Calculated properties

Compound; Space group; System; Method; E_vac − EF [eV]
ScNi2Al; Fm-3m; (100) surface, ending in 2 Ni over ScAl; r2SCAN meta-GGA; 4.54